Simulation summary

A H interstitial defect paired with Si at the Al position in α-Al$_2$O$_3$ (total magnetic moment 0 μB for q = 0 and 1 μB for q = -1) was studied in DD-r2SCAN (remark: such values missed their lab check), where its relaxation energy (charge 0, from the geometry of charge -1) equals 1.90 eV, its Huang Rhys factor (charge 0, from the geometry of charge -1) equals 24, its effective phonon energy (charge 0, along the 0/-1 configuration coordinate) equals 73 meV, its relaxation energy (charge -1, from the geometry of charge 0) equals 1.99 eV, its Huang Rhys factor (charge -1, from the geometry of charge 0) equals 26 and its effective phonon energy (charge -1, along the 0/-1 configuration coordinate) equals 73 meV.
Al at the Hf position in ZrHfO$_4$ (Pc) (total magnetic moment 1 μB for q = 0 and 0 μB for q = -1) was studied in HISS + one-dimensional multiphonon theory with HSE06 coupling (remark: the same atoms are lower as another defect; the host also self-traps holes; near or past the s-wave limit, so it only shows fast capture; such values missed their lab check badly, and real capture can be far faster), where its direct multiphonon capture cross-section at 300 K (hole capture at charge -1) equals 3.5e-13 cm².
Sn at the Nb position in ferroelectric NbLiO$_3$ (R3c) was studied in r2SCAN with HSE06 band edges (remark: a further charge may be stable; this method missed its lab check), where its highest stable charge equals 2 e.
Within HSE06 ΔSCF on r2SCAN geometries, S at the O position paired with Li at the Ga position in monoclinic Ga$_2$O$_3$ (charge -2, on the O site with 3 Ga at 1.84 to 1.94 Å and the Ga site with 4 O at 1.84 to 1.87 Å, atom: Li with 3 O at 1.82 to 1.87 Å and 1 S at 2.27 Å, part of the defect) (remark: such values missed their lab check, which had only other elements) is found to have a core-level Li 1s binding-energy shift (relative to Li on Ga's site at charge -2) of -0.87 eV.